Compound	Case	Theory	Remark	Result
2H-WSe2	P-for-Se substitution paired with a H interstitial, 2H polytype, at the measured lattice, charge 0, C3v symmetry	r2SCAN meta-GGA	-	phosphorus–hydrogen bond distance in the defect center 1.407 Å; total magnetic moment (spin contribution) 0 μB
amorphous Al2O3 with 7.2 F per nm²	P atom (bonded to 3 H, and to Al of the surface) of intact adsorbed PH3, coverage 0.90 per nm²	r2SCAN+rVV10	one small patch, and a learned potential made the glass; the surface is metastable, as it has a lower form	bond distance R(P–H) 1.41 Å; P–Al bond length to the surface 2.54 Å; z − z(top heavy atom of the adsorbate-free surface) 0.7 Å
bare RuAl(110)	P atom (bonded to 3 H, and to Ru of the surface) of intact adsorbed PH3, coverage 1.00 per nm²	r2SCAN+rVV10	at best metastable, as a reacted form is lower	bond distance R(P–H) 1.42 Å; P–Ru bond length to the surface 2.28 Å; z − z(top heavy atom of the adsorbate-free surface) 2.4 Å